First-principles data

BaNdMn2O5 (space group P4/mmm, no. 123) by r2SCAN (remark: 4f moments left out) -> energy of the lowest non-ferromagnetic order relative to the ferromagnetic state -135 meV per magnetic atom